* (10-10) Sn2In3RhSc3 surface (space group P-62m), 19.0 Å slab: r2SCAN+SOC density of states within about 0.2 eV of the Fermi level 0.376 states/eV per atom
* Au3Pd2La2 (space group C2/m): r2SCAN+SOC density of states within about 0.2 eV of the Fermi level 0.422 states/eV per atom
* (10-10) Al3Ni2Pt surface (space group P-3m1), 3.6 Å slab: TM (remark: doubtful) density of states within about 0.2 eV of the Fermi level 0.613 states/eV per atom
* (10-10) SnPtCa surface (space group P-62m), 6.4 Å slab: DFT-HSE06 density of states within about 0.2 eV of the Fermi level 0.332 states/eV per atom
* KNa2CrO4 (space group I-42m): DFT-PBEsol density of states within about 0.2 eV of the Fermi level 0.584 states/eV per atom, spin polarisation near the Fermi level 100 %, shear modulus (Hill average) 18.23 GPa, Young's modulus (Hill average) 48.00 GPa, elastic constant C11 100.4 GPa, elastic constant C12 22.25 GPa
* Hf2Nb3TiC6 (space group C2/m), (100) surface, 9.5 Å film: rev-vdW-DF2 (remark: doubtful) density of states within about 0.2 eV of the Fermi level 0.451 states/eV per atom
* (100) Ni4La2P3 surface (space group I-4m2), 3.9 Å slab: DFT-PBEsol density of states within about 0.2 eV of the Fermi level 1.036 states/eV per atom
* RhCoAs2 (space group P2_1/m): OFR2 density of states within about 0.2 eV of the Fermi level 0.622 states/eV per atom
* (010) ordered Hf0.5Zr1.5N surface (space group Amm2), 3.8 Å slab: DFT-HSE06 density of states within about 0.2 eV of the Fermi level 0.653 states/eV per atom
* (110) NiV surface (space group P4/nmm), 10.4 Å slab: WC density of states within about 0.2 eV of the Fermi level 1.059 states/eV per atom
* 1T-CoSe2, two-dimensional structure, 1-layer slab: TM density of states within about 0.2 eV of the Fermi level 0.733 states/eV per atom
* La3Ta2N6 (space group I4/mmm), (101) surface, 11.9 Å film: BEEF-vdW density of states within about 0.2 eV of the Fermi level 0.186 states/eV per atom